DFT results

When a free-standing (101) slab of polar orthorhombic (Pca21) Hf₀.₅Zr₀.₅O₂ with 8 cation layers (polar axis c, Hf and Zr in alternate planes, with 4 H2O taken up on each face and 1 × (H⁺ taken off on the positive face and H⁺ added on the negative face) per 37 Å² cell) is calculated with r²SCAN+rVV10 (remark: not checked against measurements; the bare film is only metastable; some molecules are loosely bound and turn easily; sensitive to the arrangement of H), the ionization potential change ΔI compared with the bare slab (bulk valence band top to vacuum level, both faces averaged) is -1.03 eV.